Simulation summary

strained Si(001)-2x1:H (−1.5% in-plane, negative for compression), reaction Si3H8(g) + H* → SiH3* + Si2H6(g) (exchange with a surface group; the molecule's Si atom gives one of its own H atoms to the leaving group, and takes the surface's) at a surface Si atom, 2.29 nm² surface cell | RPBE//r²SCAN+rVV10 (remark: not checked against measurements; a higher saddle may lie on the way) | Ea from the adsorbed state: 1.42 eV | relative energy of the transition state (zero = separated reactants): 1.89 eV | activation energy of the reverse reaction starting from the adsorbed products: 1.67 eV | energetic span δE, max(Ej − Ei) with state j after state i, desorption included: 1.89 eV
hydroxylated α-cristobalite SiO2(101) surface with a single-silanol density of 4.9 OH/nm², etch step (*CH2)2(*O)SiF + H2O(g) → (*CH2)(*O)SiF(OH) + *CH3 (H2O breaking the Si-C back bond; CH2 in place of two of the site's O neighbours), 1.63 nm² surface cell | ωB97M-V//r²SCAN+rVV10 with a CCSD(T) cluster correction (remark: r2SCAN+rVV10 missed its lab check on barriers) | Ea from the adsorbed state: 2.37 eV | apparent activation barrier relative to the separated reactants: 1.83 eV | reverse activation energy: 2.41 eV